Computed values

Calculations on the neutral point defect Va_Sn in SnAg3Mg4 [R-3m] (32-atom cell) with r2SCAN yield a density of states within about 0.4 eV of the Fermi level of 0.288 states/eV per atom.
Calculations on the (11-20) face of CuSr2Si [R3m] (6.2 Å film) with r2SCAN yield a mean distance to the nearest neighbour of 2.700 Å, a distance between the film's outermost nuclei of 4.365 Å and a shortest distance between two atoms of 2.298 Å.
Calculations on the point defect I_Se in a sheet of PtSSe (1 in 12) with HSE06 (remark: doubtful: a missing or small moment may come from starting with too little spin, or none) yield a computed widest gap near the Fermi level of 1.973 eV and a computed gap between filled and empty levels of 0.000 eV.
With r2SCAN, we obtain for the neutral point defect Ag_i in AgLiCl2 [P-4m2] (32-atom cell) a net spin moment of the cell of 1 μB and a largest spin moment on one atom of 0.128 μB.
With r2SCAN+rVV10, we obtain for the neutral point defect Va_O (5-fold site) in NiLaO3 [Imma] (40-atom cell) (remark: doubtful: the run may have ended in a false, metastable or unconverged electronic or spin state) a density of states within about 0.4 eV of the Fermi level of 0.133 states/eV per atom, a spin polarisation near the Fermi level of 35.74 %, a net spin moment of the cell of 9.785 μB and a largest spin moment on one atom of 1.328 μB.
Calculations on Ag3Pd [P6_3/mmc] with r2SCAN+SOC yield a density of states within about 0.4 eV of the Fermi level of 0.268 states/eV per atom.
With HSE06, we obtain for the neutral point defect Si_Te in a sheet of YSiTe3 (40-atom cell) a computed widest gap near the Fermi level of 1.384 eV, a computed gap between filled and empty levels of 1.384 eV, a net spin moment of the cell of 2 μB and a largest spin moment on one atom of 0.559 μB.
With r2SCAN, we obtain for the point defect Sn_Co in Co3CrMg2S8 [R-3m] (1 in 6) (remark: not the ground state) a lattice constant a of 7.078 Å, a lattice constant c of 17.30 Å, a mean distance from the doped site to its 6 nearest neighbours of 2.533 Å and a change in volume per atom of 4.209 %.
Calculations on Zn substituting for Ge in diamond-cubic Ge [Fd-3m] (1 in 54) with r2SCAN (remark: doubtful) yield a substitution energy of 0.85 eV.
Calculations on the (100) face of In2Nb5 [C2/m] (9.9 Å film) with r2SCAN yield a surface energy of 2.00 J/m2.
With PBEsol, we obtain for ordered CoIn0.2Al0.8 [P4/mmm] a density of states within about 0.2 eV of the Fermi level of 0.440 states/eV per atom.
With r2SCAN, we obtain for the (010) face of double perovskite RhZnLa2O6 (5.7 Å film) a net magnetic moment of 0.10 μB/atom.
With PET-MAD-S 1.6 (machine-learned potential), we obtain for a neutral Au interstitial in Ba6Au2Al [Fmmm] (27-atom cell, from the pure elements) a formation energy of -1.01 eV.
With Stillinger-Weber (force field), we obtain for ordered CdTe0.25S0.5Se0.25 [Cm] a bulk modulus of 54 GPa.
With BLYP, we obtain for the (11-20) face of ordered Zr0.5Ti0.5B2 [P6/mmm] (9.3 Å film) a density of states within about 0.2 eV of the Fermi level of 0.494 states/eV per atom.
Calculations on Co substituting for Ag in AgAlS2 [P3m1] (11.1% Co) with HSE06 yield a lattice constant a of 3.516 Å, a lattice constant c of 6.810 Å, a mean distance from the doped site to its 4 nearest neighbours of 2.508 Å and a change in volume per atom of -0.879 %.